Calculated properties

Task: estimate the DFT (PBE) result for the titanium ruthenium iridium oxide Ti₂RuIrO₈ (space group Cmm2, No. 35).
Answer: longest Ti–neighbour distance in the first coordination sphere 2.035 Å